First-principles data

m-hafnium dioxide, silicon-oxygen pair ($\mathrm{Si_{Hf}}$–$\mathrm{O_{i}}$), charge +1, spin 1/2, about C1 symmetry, nucleus: Hf with 8 O at 2.03 to 2.68 Å, 2.68 Å from the atom with the most spin by DD-PBE0 on HSE06 geometries (remark: the isotropic part lacks core polarization) → Hf-177 isotropic HFCC -4.58 MHz, ¹⁷⁷Hf anisotropic hyperfine parameter b (A∥ = a + 2b) -0.23 MHz
hafnium zirconate (Pc, monoclinic), oxygen-site carbon ($\mathrm{C_{O}}$), polar orthorhombic phase, Hf and Zr in alternate (001) planes, charge +3, spin 1/2, on the O site with 2 Hf and 2 Zr at a mean 2.19 Å, about C1 symmetry, nucleus: Hf with 7 O at 2.04 to 2.27 Å, 4.8 Å from the atom with the most spin by DD-PBE0 on HSE06 geometries (remark: the isotropic part lacks core polarization) → Hf-177 isotropic HFCC 12.4 MHz, ¹⁷⁷Hf anisotropic hyperfine parameter b (A∥ = a + 2b) 0.55 MHz